Calculated properties

Within r²SCAN, Cd$_{3}$MnTe$_{4}$ (space group No. 25) is found to have a longest Te bond length in the first coordination shell of 2.844 Å.
Within r²SCAN+rVV10, Mo$_{3}$WTe$_{8}$ (space group No. 44) (+2% biaxial strain parallel to (010)) is found to have a longest Te bond length in the first coordination shell of 2.742 Å and an out-of-plane strain ε$_{⊥}$ for the (010) orientation of -1.029 %.
Within r²SCAN, Mg$_{3}$ZnTe$_{4}$ (space group No. 65) (uniaxially strained by -1.5% along [001]) is found to have a longest Te bond length in the first coordination shell of 3.155 Å and a strain averaged over the two transverse directions of 0.267 %.
Within GGA-PBE, SnGe$_{2}$Te$_{3}$ (space group No. 8) (-2% biaxial strain parallel to (100)) is found to have a longest Te bond length in the first coordination shell of 3.501 Å and an out-of-plane strain ε$_{⊥}$ for the (100) orientation of 0.643 %.
Within PBE+D3(BJ), Sb4STe5 (space group Pm) (+3% uniaxial strain along [001]) is found to have a longest Te bond length in the first coordination shell of 3.204 Å.
Within PBE+D3(BJ), BiSbSeTe$_{2}$ (space group No. 11) (uniaxially strained by +2.4% along [100]) is found to have a longest Te bond length in the first coordination shell of 3.102 Å and a strain averaged over the two transverse directions of -0.782 %.
CdIn$_{2}$Se$_{2}$Te$_{2}$ (space group No. 5) (uniaxially strained by -1.5% along [100]) was studied in GGA-PBE, where its longest Te bond length in the first coordination shell equals 2.854 Å and its strain averaged over the two transverse directions equals 0.395 %.
Within GGA-PBE, Ge$_{2}$Bi$_{2}$Te$_{5}$ (space group No. 8) (-1% biaxial strain parallel to (100)) is found to have a longest Te bond length in the first coordination shell of 3.452 Å and an out-of-plane strain ε$_{⊥}$ for the (100) orientation of 0.435 %.
MnOTe (space group Imm2) (+1% biaxial strain in the (001) plane) was studied in GGA-PBEsol, where its longest Te bond length in the first coordination shell equals 2.683 Å and its out-of-plane strain ε$_{⊥}$ for the (001) orientation equals -1.016 %.
Within rev-vdW-DF2, SnGe$_{3}$Te$_{4}$ (space group No. 6) (+3% biaxial strain parallel to (001)) is found to have a longest Te bond length in the first coordination shell of 3.480 Å and an out-of-plane strain ε$_{⊥}$ for the (001) orientation of -1.123 %.
Cd4SSe2Te (space group Pm) (-1.5% uniaxial strain along [010]) was studied in GGA-PBE, where its longest Te bond length in the first coordination shell equals 2.842 Å and its strain averaged over the two transverse directions equals 0.504 %.
Within GGA-PBEsol, CdHg$_{2}$Te$_{3}$ (space group No. 44) (-1% biaxial strain parallel to (010)) is found to have a longest Te bond length in the first coordination shell of 2.815 Å and an out-of-plane strain ε$_{⊥}$ for the (010) orientation of 0.963 %.
SnHgSeTe (space group No. 6) (+1.6% biaxial strain parallel to (100)) was studied in rVV10, where its longest Te bond length in the first coordination shell equals 3.447 Å and its out-of-plane strain ε$_{⊥}$ for the (100) orientation equals -1.496 %.
Ge2Sb2Te5 (space group Cm) (+1.5% uniaxial strain along [001]) was studied in r²SCAN, where its longest Te bond length in the first coordination shell equals 3.431 Å and its strain averaged over the two transverse directions equals -0.259 %.
Within rev-vdW-DF2, Pd$_{2}$TeSe$_{3}$ (space group No. 7) (-1.5% biaxial strain parallel to (001)) is found to have a longest Te bond length in the first coordination shell of 2.734 Å and an out-of-plane strain ε$_{⊥}$ for the (001) orientation of 2.423 %.
Within GGA-PBE, MgCdZn$_{2}$Te$_{4}$ (space group No. 8) (+0.75% biaxial strain parallel to (001)) is found to have a longest Te bond length in the first coordination shell of 2.865 Å and an out-of-plane strain ε$_{⊥}$ for the (001) orientation of -0.729 %.